Calculated properties

Nb3P [P4_2/n] was studied in r²SCAN (remark: metallic, and in good metals electrons carry most of the heat), where its electronic thermal conductivity at 300 K from the Wiedemann–Franz law (PBEsol) equals 5.0 W/(m·K), its K/G equals 2.64, its longitudinal wave speed cL equals 6.26 km s⁻¹, its transverse speed of sound equals 3.14 km s⁻¹, its mean sound velocity vm equals 3.53 km s⁻¹, its ΘD equals 413 K and its lower limit of lattice thermal conductivity equals 1.1 W/(m·K).

Ca2Ni2Au [Immm] was studied in r²SCAN (remark: metallic, and in good metals electrons carry most of the heat), where its κe (Wiedemann–Franz, 300 K) equals 53 W/(m·K), its K/G equals 2.49, its longitudinal wave speed cL equals 4.18 km s⁻¹, its transverse speed of sound equals 2.14 km s⁻¹, its mean sound velocity vm equals 2.40 km s⁻¹, its ΘD equals 266 K and its lower limit of lattice thermal conductivity equals 0.66 W/(m·K).

Within r²SCAN, Ti4GaC2S [P-6m2] (remark: metallic, and in good metals electrons carry most of the heat) is found to have a κe (Wiedemann–Franz, 300 K) of 37 W/(m·K), a K/G of 1.26, a longitudinal wave speed cL of 8.20 km s⁻¹, a transverse speed of sound of 5.09 km s⁻¹, a mean sound velocity vm of 5.61 km s⁻¹, a ΘD of 710 K and a lower limit of lattice thermal conductivity of 1.8 W/(m·K).

Within r²SCAN, ScZn2 [P6_3/mmc] (remark: metallic, and in good metals electrons carry most of the heat) is found to have a κe (Wiedemann–Franz, 300 K) of 15 W/(m·K), a K/G of 1.55, a longitudinal wave speed cL of 5.38 km s⁻¹, a transverse speed of sound of 3.17 km s⁻¹, a mean sound velocity vm of 3.51 km s⁻¹, a ΘD of 411 K and a lower limit of lattice thermal conductivity of 1.0 W/(m·K).

Within r²SCAN, BaMg2Au2 [I4/mmm] (remark: metallic, and in good metals electrons carry most of the heat) is found to have a κe (Wiedemann–Franz, 300 K) of 50 W/(m·K), a K/G of 2.59, a longitudinal wave speed cL of 3.10 km s⁻¹, a transverse speed of sound of 1.57 km s⁻¹, a mean sound velocity vm of 1.75 km s⁻¹, a ΘD of 178 K and a lower limit of lattice thermal conductivity of 0.40 W/(m·K).

Zr4InSnC2 [P-6m2] was studied in r²SCAN (remark: metallic, and in good metals electrons carry most of the heat), where its κe (Wiedemann–Franz, 300 K) equals 35 W/(m·K), its K/G equals 1.47, its longitudinal wave speed cL equals 5.96 km s⁻¹, its transverse speed of sound equals 3.56 km s⁻¹, its mean sound velocity vm equals 3.94 km s⁻¹, its ΘD equals 445 K and its lower limit of lattice thermal conductivity equals 1.0 W/(m·K).

Within r²SCAN, EuGe3 [P63/mmc] (remark: metallic, and in good metals electrons carry most of the heat) is found to have an electronic thermal conductivity at 300 K from the Wiedemann–Franz law (PBEsol) of 20 W/(m·K), a K/G of 2.02, a longitudinal wave speed cL of 3.42 km s⁻¹, a transverse speed of sound of 1.87 km s⁻¹, a mean sound velocity vm of 2.08 km s⁻¹, a ΘD of 222 K and a lower limit of lattice thermal conductivity of 0.51 W/(m·K).

Within r²SCAN, Heusler ScCu2In (remark: metallic, and in good metals electrons carry most of the heat) is found to have a κe (Wiedemann–Franz, 300 K) of 52 W/(m·K), a K/G of 2.08, a longitudinal wave speed cL of 4.90 km s⁻¹, a transverse speed of sound of 2.65 km s⁻¹, a mean sound velocity vm of 2.96 km s⁻¹, a ΘD of 349 K and a lower limit of lattice thermal conductivity of 0.89 W/(m·K).

Within r²SCAN, MoNiP2 [P6_3/mmc] (remark: metallic, and in good metals electrons carry most of the heat) is found to have a κe (Wiedemann–Franz, 300 K) of 34 W/(m·K), a K/G of 1.71, a longitudinal wave speed cL of 7.27 km s⁻¹, a transverse speed of sound of 4.17 km s⁻¹, a mean sound velocity vm of 4.63 km s⁻¹, a ΘD of 581 K and a lower limit of lattice thermal conductivity of 1.5 W/(m·K).

Within r²SCAN, Hf2AlSi2 [Immm] (remark: metallic, and in good metals electrons carry most of the heat) is found to have a κe (Wiedemann–Franz, 300 K) of 33 W/(m·K), a K/G of 1.68, a longitudinal wave speed cL of 5.49 km s⁻¹, a transverse speed of sound of 3.16 km s⁻¹, a mean sound velocity vm of 3.51 km s⁻¹, a ΘD of 410 K and a lower limit of lattice thermal conductivity of 1.0 W/(m·K).

Experiment gives YNi4B (phase not stated) a Debye temperature of 458 K (calorimetric, low-temperature value, T < 12 K). Within r²SCAN, YNi4B [P6/mmm] (remark: metallic, and in good metals electrons carry most of the heat) is found to have a κe (Wiedemann–Franz, 300 K) of 40 W/(m·K), a K/G of 2.09, a longitudinal wave speed cL of 6.12 km s⁻¹, a transverse speed of sound of 3.31 km s⁻¹, a mean sound velocity vm of 3.69 km s⁻¹, a ΘD of 478 K and a lower limit of lattice thermal conductivity of 1.3 W/(m·K).

MgRh6GeAs3 [P-6m2] was studied in r²SCAN (remark: metallic, and in good metals electrons carry most of the heat), where its electronic thermal conductivity at 300 K from the Wiedemann–Franz law (PBEsol) equals 12 W/(m·K), its K/G equals 3.17, its longitudinal wave speed cL equals 5.39 km s⁻¹, its transverse speed of sound equals 2.54 km s⁻¹, its mean sound velocity vm equals 2.86 km s⁻¹, its ΘD equals 344 K and its lower limit of lattice thermal conductivity equals 0.95 W/(m·K).

DyCuSi [P63/mmc] was studied in r²SCAN (remark: metallic, and in good metals electrons carry most of the heat), where its κe (Wiedemann–Franz, 300 K) equals 16 W/(m·K), its K/G equals 1.64, its longitudinal wave speed cL equals 4.94 km s⁻¹, its transverse speed of sound equals 2.86 km s⁻¹, its mean sound velocity vm equals 3.18 km s⁻¹, its ΘD equals 359 K and its lower limit of lattice thermal conductivity equals 0.85 W/(m·K).

Within r²SCAN, V2Pd [P4/nmm] (remark: metallic, and in good metals electrons carry most of the heat) is found to have a κe (Wiedemann–Franz, 300 K) of 29 W/(m·K), a K/G of 3.09, a longitudinal wave speed cL of 5.37 km s⁻¹, a transverse speed of sound of 2.55 km s⁻¹, a mean sound velocity vm of 2.87 km s⁻¹, a ΘD of 356 K and a lower limit of lattice thermal conductivity of 1.0 W/(m·K).

NbSn2 [Fddd] was studied in r²SCAN (remark: metallic, and in good metals electrons carry most of the heat), where its κe (Wiedemann–Franz, 300 K) equals 5.6 W/(m·K), its K/G equals 2.12, its longitudinal wave speed cL equals 4.57 km s⁻¹, its transverse speed of sound equals 2.46 km s⁻¹, its mean sound velocity vm equals 2.75 km s⁻¹, its ΘD equals 290 K and its lower limit of lattice thermal conductivity equals 0.66 W/(m·K).

Within r²SCAN, TaNi4Al5 [P4/mmm] (remark: metallic, and in good metals electrons carry most of the heat) is found to have a κe (Wiedemann–Franz, 300 K) of 58 W/(m·K), a K/G of 1.88, a longitudinal wave speed cL of 6.45 km s⁻¹, a transverse speed of sound of 3.60 km s⁻¹, a mean sound velocity vm of 4.01 km s⁻¹, a ΘD of 512 K and a lower limit of lattice thermal conductivity of 1.4 W/(m·K).

Within r²SCAN, Zr2Ta2C3 [C2/m] (remark: metallic, and in good metals electrons carry most of the heat) is found to have a κe (Wiedemann–Franz, 300 K) of 37 W/(m·K), a K/G of 1.47, a longitudinal wave speed cL of 6.45 km s⁻¹, a transverse speed of sound of 3.85 km s⁻¹, a mean sound velocity vm of 4.26 km s⁻¹, a ΘD of 531 K and a lower limit of lattice thermal conductivity of 1.4 W/(m·K).

NbW2Ir3 [P4/mmm] was studied in r²SCAN (remark: metallic, and in good metals electrons carry most of the heat), where its κe (Wiedemann–Franz, 300 K) equals 69 W/(m·K), its K/G equals 1.87, its longitudinal wave speed cL equals 5.45 km s⁻¹, its transverse speed of sound equals 3.04 km s⁻¹, its mean sound velocity vm equals 3.39 km s⁻¹, its ΘD equals 407 K and its lower limit of lattice thermal conductivity equals 1.0 W/(m·K).

HfRhPtIn [I-4m2] was studied in r²SCAN (remark: metallic, and in good metals electrons carry most of the heat), where its κe (Wiedemann–Franz, 300 K) equals 24 W/(m·K), its K/G equals 2.68, its longitudinal wave speed cL equals 4.45 km s⁻¹, its transverse speed of sound equals 2.22 km s⁻¹, its mean sound velocity vm equals 2.49 km s⁻¹, its ΘD equals 288 K and its lower limit of lattice thermal conductivity equals 0.75 W/(m·K).

BiNiSe [P213] was studied in r²SCAN (remark: metallic, and in good metals electrons carry most of the heat), where its κe (Wiedemann–Franz, 300 K) equals 18 W/(m·K), its K/G equals 1.95, its longitudinal wave speed cL equals 3.98 km s⁻¹, its transverse speed of sound equals 2.19 km s⁻¹, its mean sound velocity vm equals 2.45 km s⁻¹, its ΘD equals 268 K and its lower limit of lattice thermal conductivity equals 0.63 W/(m·K).

Sc2CoAl8 [P4/mmm] was studied in r²SCAN (remark: metallic, and in good metals electrons carry most of the heat), where its κe (Wiedemann–Franz, 300 K) equals 60 W/(m·K), its K/G equals 1.29, its longitudinal wave speed cL equals 7.88 km s⁻¹, its transverse speed of sound equals 4.87 km s⁻¹, its mean sound velocity vm equals 5.37 km s⁻¹, its ΘD equals 630 K and its lower limit of lattice thermal conductivity equals 1.5 W/(m·K).

NiGaSn [F-43m] was studied in r²SCAN (remark: metallic, and in good metals electrons carry most of the heat), where its κe (Wiedemann–Franz, 300 K) equals 100 W/(m·K), its K/G equals 2.35, its longitudinal wave speed cL equals 4.64 km s⁻¹, its transverse speed of sound equals 2.42 km s⁻¹, its mean sound velocity vm equals 2.71 km s⁻¹, its ΘD equals 312 K and its lower limit of lattice thermal conductivity equals 0.79 W/(m·K).

Within r²SCAN, Sc3PdGa3Ge2 [P-62m] (remark: metallic, and in good metals electrons carry most of the heat) is found to have a κe (Wiedemann–Franz, 300 K) of 13 W/(m·K), a K/G of 2.34, a longitudinal wave speed cL of 5.04 km s⁻¹, a transverse speed of sound of 2.63 km s⁻¹, a mean sound velocity vm of 2.95 km s⁻¹, a ΘD of 338 K and a lower limit of lattice thermal conductivity of 0.85 W/(m·K).

HfSb [P2_13] was studied in r²SCAN (remark: metallic, and in good metals electrons carry most of the heat), where its κe (Wiedemann–Franz, 300 K) equals 34 W/(m·K), its K/G equals 1.97, its longitudinal wave speed cL equals 4.17 km s⁻¹, its transverse speed of sound equals 2.30 km s⁻¹, its mean sound velocity vm equals 2.56 km s⁻¹, its ΘD equals 271 K and its lower limit of lattice thermal conductivity equals 0.62 W/(m·K).

MgZrBi [P4/nmm] was studied in r²SCAN (remark: metallic, and in good metals electrons carry most of the heat), where its κe (Wiedemann–Franz, 300 K) equals 41 W/(m·K), its K/G equals 1.78, its longitudinal wave speed cL equals 3.98 km s⁻¹, its transverse speed of sound equals 2.26 km s⁻¹, its mean sound velocity vm equals 2.51 km s⁻¹, its ΘD equals 257 K and its lower limit of lattice thermal conductivity equals 0.56 W/(m·K).

ZrNbGaC [P-6m2] was studied in r²SCAN (remark: metallic, and in good metals electrons carry most of the heat), where its κe (Wiedemann–Franz, 300 K) equals 14 W/(m·K), its K/G equals 1.65, its longitudinal wave speed cL equals 6.46 km s⁻¹, its transverse speed of sound equals 3.74 km s⁻¹, its mean sound velocity vm equals 4.15 km s⁻¹, its ΘD equals 495 K and its lower limit of lattice thermal conductivity equals 1.2 W/(m·K).

Within r²SCAN, Y3Ag2Al9 [Immm] (remark: metallic, and in good metals electrons carry most of the heat) is found to have a κe (Wiedemann–Franz, 300 K) of 23 W/(m·K), a K/G of 1.52, a longitudinal wave speed cL of 6.03 km s⁻¹, a transverse speed of sound of 3.57 km s⁻¹, a mean sound velocity vm of 3.95 km s⁻¹, a ΘD of 439 K and a lower limit of lattice thermal conductivity of 1.0 W/(m·K).

Within r²SCAN, Mg6Al7 [R-3m] (remark: metallic, and in good metals electrons carry most of the heat) is found to have a κe (Wiedemann–Franz, 300 K) of 76 W/(m·K), a K/G of 2.38, a longitudinal wave speed cL of 6.53 km s⁻¹, a transverse speed of sound of 3.39 km s⁻¹, a mean sound velocity vm of 3.79 km s⁻¹, a ΘD of 423 K and a lower limit of lattice thermal conductivity of 1.0 W/(m·K).

Within r²SCAN, ScCoNiB2 [I-4m2] (remark: metallic, and in good metals electrons carry most of the heat) is found to have a κe (Wiedemann–Franz, 300 K) of 75 W/(m·K), a K/G of 1.42, a longitudinal wave speed cL of 8.32 km s⁻¹, a transverse speed of sound of 5.02 km s⁻¹, a mean sound velocity vm of 5.55 km s⁻¹, a ΘD of 766 K and a lower limit of lattice thermal conductivity of 2.2 W/(m·K).

Within r²SCAN, Zr3IrN [Cmcm] (remark: metallic, and in good metals electrons carry most of the heat) is found to have a κe (Wiedemann–Franz, 300 K) of 16 W/(m·K), a K/G of 2.22, a longitudinal wave speed cL of 5.59 km s⁻¹, a transverse speed of sound of 2.96 km s⁻¹, a mean sound velocity vm of 3.31 km s⁻¹, a ΘD of 384 K and a lower limit of lattice thermal conductivity of 0.97 W/(m·K).

Within r²SCAN, TbNiGe2 [Cmcm] (remark: metallic, and in good metals electrons carry most of the heat) is found to have a κe (Wiedemann–Franz, 300 K) of 29 W/(m·K), a K/G of 2.36, a longitudinal wave speed cL of 4.51 km s⁻¹, a transverse speed of sound of 2.34 km s⁻¹, a mean sound velocity vm of 2.62 km s⁻¹, a ΘD of 300 K and a lower limit of lattice thermal conductivity of 0.76 W/(m·K).

In the lab, Sc3In (P63/mmc) shows a Debye temperature of 343 K (from elastic constants, sound velocity). Within r²SCAN, Sc3In [Pm-3m] (remark: metallic, and in good metals electrons carry most of the heat) is found to have an electronic thermal conductivity at 300 K from the Wiedemann–Franz law (PBEsol) of 18 W/(m·K), a K/G of 1.51, a longitudinal wave speed cL of 5.26 km s⁻¹, a transverse speed of sound of 3.12 km s⁻¹, a mean sound velocity vm of 3.46 km s⁻¹, a ΘD of 361 K and a lower limit of lattice thermal conductivity of 0.79 W/(m·K).